{"formula": "pseudomorphic Ag on Fe(100)", "case": "2 monolayers", "xc": "r2SCAN+rVV10", "Φ [eV]": 4.31, "closest film–substrate contact to Fe, first film layer [angstrom]": 2.76, "Bader charge per atom in the first layer [e]": -0.17, "abs(μ_spin) per atom (Hirshfeld, top layer) [Bohr magnetons]": 0.00, "d-band center of the top layer relative to the Fermi level [eV]": -4.38}
{"formula": "amorphous oxide with a metal composition of In:Ga:Zn = 2:3:1", "case": "In atom (bonded to 5 O; 3.57 Å from the defect) at interstitial H (charge +1; as a hydroxyl; nearest metals Ga at 2.6 Å, In at 2.6 Å, Ga at 2.7 Å, In at 2.8 Å and In at 3.0 Å)", "xc": "HSE06 on r2SCAN geometries", "remark": "such values missed their lab check, which had only other elements; a learned potential made the glass", "C_Q (e²qQ/h) of ¹¹⁵In [MHz]": -212}